Q: What does HSE06 give for a (110)-cut slab of Sc3AuAl2 (thickness ≈ 10 Å, Ga substituted for the outermost Al) (remark: doubtful: this k-mesh is coarse for a metal)?
A: The WF is 3.90 eV.

Task: estimate the HSE06 result for a (100) slab of Cd2OSe (space group Cmc21) (film thickness 5.6 Å).
Answer: calculated band gap 1.65 eV

Q: What does r²SCAN give for an oxygen-for-nitrogen substitution (next to 1 Al and 3 Ga) in InGa5Al2N8 (space group P-4m2) (site fraction 1/16) (remark: doubtful)?
A: The substitution energy is -0.80 eV.

Task: estimate the PBEsol result for a (110) slab of Ag2Cu7 (space group Immm) (film thickness 6.3 Å) (remark: doubtful).
Answer: mean density of states in a window of roughly ±0.2 eV centred on E_F 0.304 states/eV per atom